DFT (r2SCAN) predicts that K4Rh3IrS8 (R-3m) has a dNN(Ir–S) of 2.41 Å, a dNN(Rh–S) of 2.42 Å and a dNN(K–S) of 3.09 Å.
DFT (r2SCAN) predicts that Zn2SnSiAs4 (I-42m, No. 121) has a mean Zn Bader volume of 15.7 Å3, a mean Sn Bader volume of 24.7 Å3, a mean Si Bader volume of 14.3 Å3 and a mean As Bader volume of 28.9 Å3.